{"formula": "HfGeS(100) surface", "sg": "No. 129", "case": "3.6 Å thick", "xc": "r2SCAN", "density of states within about 0.2 eV of the Fermi level [states/eV per atom]": 0.526}
{"formula": "Mg3Y2Au4", "case": "thin (10-10)-oriented layer, ca. 8 Å thick, in the ordered crystal's own setting", "xc": "rev-vdW-DF2", "density of states within about 0.2 eV of the Fermi level [states/eV per atom]": 0.522}